crystal & space group & theory & largest principal Born charge of Zr [e] \\
\hline
ZrVO4 & P2/c & derived from Berry phases for the Born charges (r²SCAN) & 6.17 \\